Computed values

compound & symmetry & theory & remark & optical absorption edge at 1 μm⁻¹ (direct transitions only) [eV] & computed excess of the optical onset over the energy gap [eV] & optical absorption edge at 10 μm⁻¹ (direct transitions only) [eV] & α_direct at λ = 589 nm [per μm] & theoretical maximum power conversion efficiency of a 0.5 μm thick solar cell from direct absorption [%] \\
\hline
BiCa2Cl8K & P2/m & r2SCAN shifted to the HSE06 gap+SOC & - & 3.71 & 0.02 & 3.78 & 0.00 & 0.5 \\
BiVO4 (bismuth vanadate) & C2/c & r2SCAN shifted to the HSE06 gap+SOC & - & 4.22 & 0.04 & 4.44 & 0.00 & 0.0 \\
Na14Al4O13 & P21/c & r2SCAN shifted to the HSE06 gap & - & 4.45 & 0.31 & 5.22 & 0.00 & 0.0 \\
BaCu2F8 & C2 & r2SCAN shifted to the HSE06 gap & - & 3.76 & 0.01 & 3.76 & 0.00 & 0.4 \\
O8S2TlTm & C2/m & r2SCAN shifted to the HSE06 gap & 4f levels left out & 7.00 & 0.20 & 7.17 & 0.00 & 0.0 \\
C19H12INO & P21 & r2SCAN+rVV10 shifted to the HSE06 gap & - & 3.38 & 0.00 & 3.42 & 0.00 & 1.8 \\
Cu2H3Rb & Cmcm & r2SCAN shifted to the HSE06 gap & - & 2.85 & 0.12 & 3.13 & 0.00 & 6.0 \\
LaGaGe2O7 & P21/c & r2SCAN shifted to the HSE06 gap & - & 5.29 & 0.35 & 6.09 & 0.00 & 0.0 \\